DFT results

InGaZnO4 quenched into the amorphous state at 270 K ps⁻¹, O atom (neighbours Ga at 1.81 Å (which has 3 O), Zn at 2.00 Å (4 O), In at 2.07 Å (6 O); 2.91 Å from the defect) at interstitial H (charge -1; as H on metal; nearest metals Ga at 1.6 Å, Zn at 3.0 Å, In at 3.0 Å, Zn at 3.1 Å and Ga at 3.2 Å) / HSE06 on r²SCAN geometries (remark: such values missed their lab check; a learned potential made the glass; usually not the lowest form at this charge; includes a lasting rearrangement of the glass) / ¹⁷O quadrupole coupling C_Q (eQV_zz/h) 5.54 MHz / electric field gradient asymmetry parameter 0.46